Simulation summary

Within PET-OMat-S (machine-learned potential), Pd2MnNiO4 (No. 12) is found to have a B0 of 145 GPa.
Sn3Se4Te2 (P-3m1) (-2% biaxial strain in the (0001) plane) was studied in PBE+D3(BJ), where its cell length a equals 3.825 Å, its lattice parameter c equals 18.78 Å, its mass density equals 6.471 g/cm³, its average distance from each atom to its closest neighbor equals 2.792 Å, its shortest Sn–neighbor distance in the first coordination shell equals 2.724 Å and its d_max from Sn to its first coordination shell equals 2.918 Å.
Within PBE, HfSn3O8 (Pmmm) is found to have a mass density of 7.248 g/cm³, an average distance from each atom to its closest neighbor of 2.092 Å, a cell length a of 3.232 Å, a b of 6.840 Å, a lattice parameter c of 6.867 Å and an avg. NN distance at the Sn site (6 neighbors) of 2.095 Å.
ZrMoP2 (Imm2) (+1.5% uniaxial strain along [001]) was studied in optB88-vdW, where its electronic DOS in a window of about ±0.2 eV centered on the Fermi energy equals 0.329 states/eV per atom, its E_strained − E_unstrained equals 2.194 meV atom⁻¹ and its uniaxial stress (+ tensile, − compressive) equals 2.578 GPa.
AuCuNiSn (No. 216) was studied in PBE, where its electronic DOS in a window of about ±0.2 eV centered on the Fermi energy equals 0.464 states/eV per atom and its average Fermi velocity equals 7.120 10⁵ m/s.
Mn2PtNi (Pmmm) (+1.5% biaxial strain in the (001) plane, other dimensions held) was studied in LDA (remark: doubtful), where its electronic DOS in a window of about ±0.2 eV centered on the Fermi energy equals 1.350 states/eV per atom, its average Fermi velocity equals 2.110 10⁵ m/s, its E_strained − E_unstrained equals 10.14 meV atom⁻¹ and its average in-plane stress (tensile positive) equals 9.410 GPa.
lead metastannate (No. 155) was studied in PBE, where its min. optical phonon freq. at Γ (imag. as negative) equals 48.51 1/cm, its direction-averaged optical dielectric constant equals 6.345 and its n_avg (long-wavelength limit, mean over directions) equals 2.519.
Within LDA, AlBN2 (No. 160) (+1% uniaxial deformation along [0001], cell otherwise fixed) is found to have an E_strained − E_unstrained of 1.686 meV atom⁻¹ and a uniaxial stress (+ tensile, − compressive) of 6.758 GPa.
InGaTe2 (No. 123) was studied in PW91 (remark: without LO-TO splitting), where its highest Γ-point phonon frequency equals 135 1/cm.
Within WC, ReRu (No. 156) (-3% (0001) biaxial strain) is found to have an electronic DOS in a window of about ±0.2 eV centered on the Fermi energy of 0.747 states/eV per atom.
Within revTPSS, Mg3O2S (P-3m1) is found to have an average volume per atom of 12.0 A^3/atom.
Fe6GaSb (No. 187) (collinear AFM, moments changing sign from one (0001) plane to the next) was studied in r2SCAN (remark: doubtful: it includes the strain energy of another functional's geometry), where its E − EFM (reference started ferromagnetic) equals 240.8 meV per Fe atom.
NaLiS2 (No. 156) (-0.75% (0001) biaxial strain) was studied in PBEsol, where its hole effective mass mh* harmonically averaged over directions equals 1.399 m0, its E_strained − E_unstrained equals 0.810 meV atom⁻¹ and its average in-plane stress (tensile positive) equals -0.673 GPa.
trigonal Te (P3121) was studied in PBE+D3(BJ), where its min. optical phonon freq. at Γ (imag. as negative) equals 82.25 1/cm.
Co7GeSi (No. 156) (under 9 GPa pressure) was studied in SCAN, where its calculated Eg equals 0.00 eV.
Within LAK, MnCo2 (P-3m1) (remark: doubtful: it includes the strain energy of another functional's geometry) is found to have a formation enthalpy of 0.90 eV per atom.
Ti2NbMoAl12 (No. 123) was studied in PBE, where its electronic DOS in a window of about ±0.4 eV centered on the Fermi energy equals 0.338 states/eV per atom.
CdHg2SeTe2 (No. 156) (applied [1-100]–[11-20] shear of +3.6%) was studied in PET-OMAD-S+D3(BJ) (machine-learned potential) (remark: without LO-TO splitting), where its highest Γ-point phonon frequency equals 168 1/cm.
MoCu5 (No. 8) was studied in PET-OMat-S (machine-learned potential), where its G_Hill equals 44.28 GPa, its Young's modulus E in the Hill approximation equals 121.1 GPa, its Poisson's ratio from the Hill-averaged bulk and shear moduli equals 0.367, its polycrystalline P-wave velocity equals 4.829 km/s, its polycrystalline shear wave velocity equals 2.210 km/s and its θD^el equals 318.4 K.
Ru5Ir (No. 187) was studied in PBEsol, where its electronic DOS in a window of about ±0.2 eV centered on the Fermi energy equals 0.805 states/eV per atom.
SnGeSeTe (Pmm2) (+0.75% biaxial strain in the (001) plane) was studied in PBEsol, where its E_strained − E_unstrained equals 0.892 meV atom⁻¹ and its average in-plane stress (tensile positive) equals 0.761 GPa.
Within LDA, CuPt (No. 123) (under 4.5 GPa pressure) (remark: doubtful) is found to have an electronic DOS in a window of about ±0.2 eV centered on the Fermi energy of 0.916 states/eV per atom.
Cd4STe3 (No. 25) (fixed Hg4STe3 cell) was studied in SevenNet-l3i5 (machine-learned potential), where its G_Hill equals 13.30 GPa, its Young's modulus E in the Hill approximation equals 35.30 GPa, its Poisson's ratio from the Hill-averaged bulk and shear moduli equals 0.327, its polycrystalline P-wave velocity equals 3.140 km/s, its polycrystalline shear wave velocity equals 1.593 km/s and its θD^el equals 163.7 K.
Within LDA, VPtSSe3 (No. 6) is found to have a magnetic moment of 0.15 μB/atom.
Within LDA, RbAu5 (P6/mmm) (+5.4% shear strain between [1-100] and [11-20]) is found to have an electronic DOS in a window of about ±0.2 eV centered on the Fermi energy of 0.211 states/eV per atom, an E_strained − E_unstrained of 6.985 meV atom⁻¹ and a shear stress of 1.904 GPa.
MnNi2 (No. 164) was studied in PET-OMat-S (machine-learned potential), where its formation enthalpy equals 0.02 eV per atom.
Within PBEsol, cubic SrTiO3 (Pm-3m) (+1.6% uniaxial strain along [111], other dimensions held) is found to have an average distance from each atom to its closest neighbor of 2.118 Å, a shortest O–neighbor distance in the first coordination shell of 1.958 Å and a d_max from O to its first coordination shell of 1.958 Å.
Within SevenNet-0 (machine-learned potential), Pb2NCl (No. 166) is found to have an average volume per atom of 23.4 A^3/atom.
ZrPt3Se8 (No. 10) (under biaxial strain of +1.6% in the (001) plane, other dimensions fixed) was studied in vdW-DF (remark: doubtful: it relaxed to a cell whose proportions differ from the given one's by over 8%), where its E_strained − E_unstrained equals 5.275 meV atom⁻¹ and its average in-plane stress (tensile positive) equals 1.924 GPa.
Within LAK, Hf2GeSiO8 (I-4m2) is found to have an electron effective mass m* of 0.57 m0.
Hg4SeSTe2 (No. 123) was studied in LDA, where its formation enthalpy equals -0.12 eV per atom.
Within PBEsol, W4N3 (I4/mmm) (on the lattice of Nb4N3) is found to have an electronic DOS in a window of about ±0.2 eV centered on the Fermi energy of 0.850 states/eV per atom.